DFT results

compound & symmetry & theory & remark & result \\
\hline
In2PtY & Cmcm & r²SCAN & - & interband ε_2 at 3 eV 12; interband ε_2 at 5 eV 7.5 \\
Ni7Sb3 & C2/m & r²SCAN & - & mean atoms-in-molecules (AIM) charge on Ni -0.11 e; mean atoms-in-molecules (AIM) charge on Sb 0.25 e \\
PbBa4TeBr2 & P2/m & r²SCAN+rVV10 & - & total solar absorptance of an opaque surface 76 %; daylight transmittance of a 10 nm film 64 %; width of the hyperbolic frequency range 0.00 eV; average interband dielectric loss factor ε″ over the 800–2500 nm band 5.5 \\
Al2Au2Sc & P4/nmm & r²SCAN & - & E_f -0.6 eV/atom \\
Ga11La3 & Immm & r²SCAN & - & interband ε_2 at 0.5 eV 108; interband ε_2 at 0.75 eV 72; interband ε_2 at 1 eV 55; interband ε_2 at 1.25 eV 42; interband ε_2 at 1.5 eV 36; interband ε_2 at 2 eV 28 \\
Ga2Pd4MgSc & R-3m & r²SCAN & - & cell volume per atom 15 Å³ per atom \\
AlCo2Ho2 & Immm & r²SCAN & 4f moments left out & logarithmic volume derivative of the magnetic moment 3.52; bulk modulus (K) 85.7 GPa \\
beta-PtO2 & Pnnm & r²SCAN & - & elastic constant C44 113 GPa; elastic constant C55 75.7 GPa; elastic constant C66 203 GPa \\
Ca10P6O24Te & P-3 & r²SCAN & - & electric field gradient V_zz at P -1.03 ×10²¹ V/m²; P quadrupolar asymmetry parameter η_Q 0.38; electric field gradient V_zz at Te 15.6 ×10²¹ V/m²; Te quadrupolar asymmetry parameter η_Q 0.00 \\
C9H4ClNO4 & P2_1/c & r²SCAN+rVV10 & - & magnitude of e²qQ/h at the Cl site 72.5 MHz; highest-frequency Cl NQR line 36.6 MHz \\
GaInPd2Sr & P4/nmm & r²SCAN & - & ħω_p (intraband, unscreened) 5.17 eV; lowest principal unscreened plasma frequency 4.37 eV; lowest plasmon energy 11.26 eV; plasmonic figure of merit −ε′/ε″ at 633 nm 1.3; total solar absorptance of an opaque surface 28 %; daylight transmittance of a 10 nm film 43 % \\
LuPrSe3 & Cmcm & r²SCAN+rVV10 & - & G 35.2 GPa; elastic modulus (E) 90.8 GPa; Poisson's ratio ν 0.29; mass density 7.06 g/cm3; bulk modulus (K) 72.0 GPa; A_U 0.45 \\
Sn3Ni2Sr3 & C2/m & r²SCAN & - & ε′(633 nm) -5.1; absorptive part ε_2 of the complex permittivity for 633 nm light 11 \\
Mn2Se2S & R-3m & r²SCAN+rVV10 & - & elastic constant C11 111 GPa; elastic constant C12 36.3 GPa; elastic constant C13 23.2 GPa; elastic constant C33 42.0 GPa; elastic constant C44 12.1 GPa; elastic constant C14 -3.3 GPa \\
AcYO2Se & P4mm & r²SCAN & - & Y 4d orbital occupancy per atom 1.3; occupied Y 4d band centre relative to the VBM -2.65 eV; Ac 6d orbital occupancy per atom 1.3; occupied Ac 6d band centre relative to the VBM -2.53 eV; Ac 5f orbital occupancy per atom 0.4; occupied Ac 5f band centre relative to the VBM -2.01 eV \\
Rb3KCd2H8 & P-3m1 & r²SCAN + SOC & - & valence-band spin splitting 0.00 meV; coefficient α of the SOC-induced valence-band spin splitting 0.00 eV Å; spin-orbit-induced spin splitting in the conduction band 0.00 meV; spin-splitting parameter α of the conduction band 0.00 eV Å \\